Computed values

r2SCAN+SOC gives p-type carriers in Ti3SnO8 [P2] a thermopower at 900 K for a doping level of 1e+18 cm⁻³ of 875 uV/K, a thermopower at 900 K for a doping level of 1e+19 cm⁻³ of 677 uV/K, a thermopower at 900 K for a doping level of 1e+20 cm⁻³ of 479 uV/K and a thermopower at 900 K for a doping level of 1e+21 cm⁻³ of 284 uV/K.
r2SCAN+SOC gives holes in Bi14O16(SeO4)5 [C2] (remark: The holes are so heavy that they may hop rather than move in bands, which the calculation assumes) a thermopower at 300 K for a doping level of 1e+18 cm⁻³ of 640 uV/K, a thermopower at 300 K for a doping level of 1e+19 cm⁻³ of 442 uV/K, a thermopower at 300 K for a doping level of 1e+20 cm⁻³ of 246 uV/K and a thermopower at 300 K for a doping level of 1e+21 cm⁻³ of 81 uV/K.
DFT-r2SCAN gives TlIn3S5 [C2/m] an rms displacement of Tl along the a axis at 298 K of 0.233 Å, a root mean square displacement (RMSD) of Tl along the crystallographic b axis at 298 K of 0.180 Å, a r.m.s. amplitude of thermal vibration of Tl along the c-axis at T = 298 K of 0.175 Å, an rms displacement of In along the a axis at 298 K of 0.141 Å, a root mean square displacement (RMSD) of In along the crystallographic b axis at 298 K of 0.117 Å and a r.m.s. amplitude of thermal vibration of In along the c-axis at T = 298 K of 0.120 Å.
DFT-r2SCAN predicts that Cd2UO5 [C2/c] has a phonon free energy Fph(50 K) of 51 meV per atom, a phonon free energy Fph(100 K) of 48 meV per atom, a phonon free energy Fph(200 K) of 33 meV per atom, a phonon free energy Fph(298 K) of 10 meV per atom, a phonon free energy Fph(600 K) of -101 meV per atom and a phonon free energy Fph(1000 K) of -305 meV per atom.
DFT-r2SCAN gives Ti3O3N2 [Cm] a one-dimensional rms displacement of Ti atoms at 298 K of 0.063 Å, a one-dimensional rms displacement of O atoms at 298 K of 0.080 Å and a one-dimensional rms displacement of N atoms at 298 K of 0.066 Å.
HSE06+SOC gives electrons as charge carriers in RbPt2Se3 [R-3m] a maximum PF/τ at 300 K of 8.7 ×10¹⁰ W/(m K² s), a maximum PF/τ at 600 K of 23 ×10¹⁰ W/(m K² s) and a maximum PF/τ at 900 K of 37 ×10¹⁰ W/(m K² s).
HSE06+SOC predicts that electrons as charge carriers in HgCdS2 [Pmn21] has a maximum PF/τ at 300 K of 1.4 ×10¹⁰ W/(m K² s), a maximum PF/τ at 600 K of 3.8 ×10¹⁰ W/(m K² s) and a maximum PF/τ at 900 K of 6.8 ×10¹⁰ W/(m K² s).
r2SCAN+U+SOC predicts that p-type carriers in TiGeO3 [I4/m] has a (PF/τ)_max (300 K, abs(S) ≥ 100 μV/K) of 4.6 ×10¹⁰ W/(m K² s).
DFT-r2SCAN gives Ca2GaTaO6 [P21/c] (evaluated at temperature T = 300 K) a wavenumber below which vibrational modes carry 50% of the heat current of 78 cm⁻¹ and a wavenumber below which vibrational modes carry 90% of the heat current of 250 cm⁻¹.
DFT-r2SCAN gives CsCrO3Cl [Pnma] a phonon free energy Fph(50 K) of 57 meV per atom, a phonon free energy Fph(100 K) of 52 meV per atom, a phonon free energy Fph(200 K) of 31 meV per atom, a phonon free energy Fph(298 K) of 1 meV per atom, a phonon free energy Fph(600 K) of -126 meV per atom and a phonon free energy Fph(1000 K) of -350 meV per atom.
DFT-r2SCAN gives HfPdGa [P-62c] an electrical resistivity at 300 K of 220.0 μΩ-cm.
DFT-r2SCAN predicts that Sr2CaAlO4F [Fmmm] has an rms displacement of Al along the a axis at 298 K of 0.070 Å, a root mean square displacement (RMSD) of Al along the crystallographic b axis at 298 K of 0.068 Å, a r.m.s. amplitude of thermal vibration of Al along the c-axis at T = 298 K of 0.057 Å, an rms displacement of O along the a axis at 298 K of 0.102 Å, a root mean square displacement (RMSD) of O along the crystallographic b axis at 298 K of 0.103 Å and a r.m.s. amplitude of thermal vibration of O along the c-axis at T = 298 K of 0.086 Å.
HSE06+SOC gives electrons as charge carriers in BaBi2O5 [Cmcm] a thermopower at 900 K for a doping level of 1e+18 cm⁻³ of -9 uV/K, a thermopower at 900 K for a doping level of 1e+19 cm⁻³ of -14 uV/K, a thermopower at 900 K for a doping level of 1e+20 cm⁻³ of -54 uV/K and a thermopower at 900 K for a doping level of 1e+21 cm⁻³ of -52 uV/K.
DFT-r2SCAN predicts that Y2Au [Pnma] has a superconducting pairing gap of 0.065 meV, a λL of 100 nm, a coherence length of 570 nm, a γ (with electron-phonon mass enhancement) of 8.9 mJ/(K² mol of formula units), a D(EF) including both spins of 0.87 per eV per atom and a plasma energy ħω_p of 2.4 eV.
DFT-HSE06 predicts that Zn3BeTe4 [I-42m] has an electronic contribution to the dielectric constant of 7.23, a refractive index of 2.69, a refractive index anisotropy (Δn) of 0.008, a sub-gap reflectivity R of 0.210 and an electronic polarizability of 34.2 Å³ per formula unit.
DFT-r2SCAN gives Na6ZnSn2 [C2/m] a Na phonon band center of 124 cm⁻¹, a Zn phonon band center of 112 cm⁻¹ and a Sn phonon band center of 83 cm⁻¹.
r2SCAN+rVV10 predicts that SbPoCl [P63mc] has an upper limit of the phonon spectrum of 206 cm⁻¹, an average phonon frequency ⟨ω⟩ of 95 cm⁻¹, a first-moment Debye temperature of 183 K, a maximum phonon gap of 0 cm⁻¹, a zero-point energy of 17.8 meV per atom and a specific heat at constant volume at 298 K of 0.200 J g⁻¹ K⁻¹.
DFT-r2SCAN predicts that LiNdTiO4 [P4/nmm] (evaluated at temperature T = 600 K) has a 50% thermal conductivity accumulation frequency at 100 nm grain size of 142 cm⁻¹ and a 90% thermal conductivity accumulation frequency at 100 nm grain size of 443 cm⁻¹.
DFT-r2SCAN gives Ba3MgPtO6 [R-3c] (evaluated at temperature T = 300 K) a lattice heat conductivity of 5.0 W/mK, a lattice thermal conductivity κl in the absence of isotopic disorder of 5.0 W/mK, a phonon thermal conductivity for a grain size of 100 nm of 3.5 W/mK, a lattice heat diffusivity of 2.2 mm²/s, an isochoric heat capacity Cv of 2.25 MJ/(m³ K) and a heat-capacity-weighted anharmonic phonon linewidth as a percentage of frequency of 2.2.
r2SCAN+U predicts that ilmenite-type NiMnO3 (evaluated at temperature T = 300 K) has a 50% thermal conductivity accumulation frequency at 100 nm grain size of 128 cm⁻¹ and a 90% thermal conductivity accumulation frequency at 100 nm grain size of 257 cm⁻¹.
HSE06+SOC gives p-type carriers in Cs3Bi2Br9 perovskite a thermopower at 900 K for a doping level of 1e+18 cm⁻³ of 677 uV/K, a thermopower at 900 K for a doping level of 1e+19 cm⁻³ of 478 uV/K, a thermopower at 900 K for a doping level of 1e+20 cm⁻³ of 279 uV/K and a thermopower at 900 K for a doping level of 1e+21 cm⁻³ of 75 uV/K.
r2SCAN+U and HSE06 predicts that MgMnGe2O6 [C2/c] has an electronic contribution to the dielectric constant of 3.32, an ionic permittivity of 5.60, a refractive index of 1.82, a refractive index anisotropy (Δn) of 0.041, a sub-gap reflectivity R of 0.085 and an electronic polarizability of 11.9 Å³ per formula unit.
DFT-r2SCAN predicts that ZnIn2GeN4 [I-42m] (remark: signs depend on the cell's orientation) has an ionic Pockels tensor component r63^ion of -1.23 pm/V and an ionic Pockels tensor component r41^ion of -0.73 pm/V.
HSE06+SOC predicts that holes in LaH3 [Fm-3m] has a thermopower at 900 K for a doping level of 1e+18 cm⁻³ of 2 uV/K, a thermopower at 900 K for a doping level of 1e+19 cm⁻³ of 53 uV/K and a thermopower at 900 K for a doping level of 1e+20 cm⁻³ of 102 uV/K.